Q: What does PBE0 give for ordered AlP0.25As0.75 (space group Pc) (in the Ga4PAs3 lattice)?
A: The computed min. direct gap is 2.788 eV.